Calculated properties

Rb4FeCrO8 (Cm) was studied in r²SCAN+U (remark: the magnetic order is undecided), where its net magnetization equals 0.00 μB/atom.